DFT results

Cu: the Cu(111) surface with 2 C and 3 O added, structure 0f4217 was studied in our DFT code (PBEsol), where its energy referenced to the starting point equals -0.90 eV.

Within RPBE, Au₃In/Ag(111) under −1.5% strain at 250 °C and 1 Pa (remark: counted from water less hydrogen) is found to have an energy of O* of 2.11 eV.

Within RPBE, the (001) facet of ReRh₂Pt (P4mm, #99) is found to have an E_ads(N) from RPBE of -0.62 eV, an E_ads(O) from RPBE of 0.32 eV and a DFT-RPBE ΔΔE_ads(N − O) of -0.93 eV.

Ba₄SbI₅ (Immm, #71) was studied in r²SCAN+rVV10, where its formation energy per atom equals -1.89 eV per atom.

Ag₂S (Cmcm, #63) was studied in r²SCAN, where its net spin moment equals 0.00 μB/atom.

LiUTe₂ (P-3m1, #164) was studied in r²SCAN+rVV10 (remark: the magnetic order is undecided), where its net spin moment equals 0.75 μB/atom.

HoInCl6 (C2) was studied in r²SCAN+rVV10 (remark: 4f levels left out), where its calculated bandgap equals 4.19 eV.

Within VASP (PBEsol), Ge, doped with 10^20.07 cm⁻³ Al, grown at 850 °C is found to have a log10 of the p-type carrier density in 1/cm³ of 20.07, a log10 of the solubility limit in cm⁻³ of 20.77 and a solute supersaturation Δμ of -0.488 eV.

Within HSE06, KZnP (P2₁3, #198) is found to have a calculated bandgap of 1.94 eV.

Sr₃SbBO₃ (P6₃/mmc, #194) was studied in r²SCAN, averaged at 300 K, where its avg. mh* equals 3.52 m0.

Within PET-MAD (on structures that it relaxed, not DFT), the (10-10) surface of ScIr6P4 (P-6) is found to have an Ea(CO(g) dissociative adsorption, MLIP//MLIP) of 0.59 eV and a dissociation barrier of adsorbed CO (MLIP, on MLIP-relaxed structures) of 2.90 eV.

Within r²SCAN, averaged at 300 K, SrSn₂Br₆ (C2/m, #12) is found to have an avg. mh* of 5.40 m0.